formula	system	functional	remark	result
atomic O adlayer on the Al/Cu-terminated θ-CuAl₂(101) surface	surface cell area 1.41 nm²	optB88-vdW//rev-vdW-DF2	not checked against measurements; the surface itself rearranges; the thin slab's top layer has slid	adlayer formation energy per adsorbate at 12.8/nm², with gas-phase O₂ as the reference state -4.48 eV
Ti(CH₃)Cl₃ + N₂H₄ → Ti(NH₂NH)(CH₃)Cl₂ + HCl (gas-phase protonolysis)	-	transition-state theory with Eckart tunneling on ωB97M-V//ωB97X-D3(BJ)	this method missed its lab check on rates	log₁₀ of the second-order rate constant (cm³ molecule⁻¹ s⁻¹) in the infinite-pressure limit at 100 °C -15.8; log₁₀ of the second-order rate constant (cm³ molecule⁻¹ s⁻¹) in the infinite-pressure limit at 200 °C -15.5; log₁₀ of the second-order rate constant (cm³ molecule⁻¹ s⁻¹) in the infinite-pressure limit at 300 °C -15.3; log₁₀ of the second-order rate constant (cm³ molecule⁻¹ s⁻¹) in the infinite-pressure limit at 400 °C -15.2
amorphous In-Ga-Zn oxide (In:Ga:Zn = 2:1:2)	O atom (bonded to 3 In; 3.52 Å from the defect) at an O vacancy (charge 0; the missing O was bonded to 2 In and 1 Ga; nearest metals In at 1.5 Å, In at 2.0 Å, Ga at 2.1 Å, Ga at 3.2 Å and Zn at 3.4 Å)	DFT-r2SCAN	not checked against measurements; a learned potential made the glass; with the core hole its sign may differ	initial-state ΔBE(O 1s) vs. the O mean in the defect-free film -0.38 eV; initial-state oxygen 1s core-electron binding energy minus that of the same atom without the defect -0.06 eV
one Cl atom on unsupported pristine single-layer graphene	-	r2SCAN+rVV10	barely checked against measurements	atomic binding energy at the strongest binding site (free-atom reference, exothermic positive) 0.89 eV; energy relative to ½ Cl₂, at its deepest site 0.40 eV
OH-terminated α-cristobalite SiO₂(101) with 4.9 single Si-OH groups per nm²	band of the C-C stretch of CH bonded to two C and Mg (mixed with the bend of CH bonded to two C and Mg; the higher in wavenumber of 2 such; 2 modes per cell) at the reacting site after the step O-SiMe3* + MgCp2 → O-Mg(C5H5)* + Si(C5H5)Me3 (earlier: SiMe3(NMe2) binds at O-H and loses NMe2 as HNMe2), cell area 1.6 nm²	r2SCAN+rVV10	not checked against measurements; the product may have lower forms	integrated IR absorption intensity per cell, polarised along the surface normal 0.1 km/mol
zinc-blende Si₀.₅Ge₀.₅	O–Sb complex (Oᵢ–Sb_Si), an ordered alloy, charge -1, atom: Sb with 4 Ge at 2.59 to 2.63 Å and 1 O at 2.63 Å, part of the defect	HSE06 ΔSCF on r2SCAN geometries	such values missed their lab check, which had only other elements; one k-point can split like atoms by about 0.3 eV	Sb 3d BE shift referenced to the antimony-on-silicon defect with charge +1 -0.69 eV
reaction Ru(acac)2(CO)2* → Ru(acac)2(CO)* + CO* on Ru(0001) precovered with 3.8 NH per nm²	1.59 nm² cell, acac: acetylacetonate	r2SCAN+rVV10//rev-vdW-DF2	the same calculation in rev-vdW-DF2 missed its lab check on clean surfaces' barriers	barrier height from the adsorbed reactant to the transition state 0.11 eV; change in transition-state energy from the clean surface, with both energies relative to the gas 0.67 eV
gaseous WO2(CH3CH2O)Cl	-	ωB97X-D3(BJ)	-	magnitude of the dipole moment 4.38 D